A Zn atom (bonded to 4 O; 2.36 Å from the defect) at an O vacancy holding one H (charge +1; as H on metal; the missing O was bonded to 2 Ga and 1 Zn; nearest metals Ga at 1.8 Å, Ga at 2.0 Å, Zn at 2.7 Å, Zn at 2.9 Å and Zn at 3.2 Å) in non-crystalline InGaZnO$_{4}$ formed by cooling at 3 kelvin per picosecond was studied in HSE06 on r2SCAN geometries (remark: such values missed their lab check; a learned potential made the glass), where its quadrupole coupling C_Q of ⁶⁷Zn equals 34.2 MHz.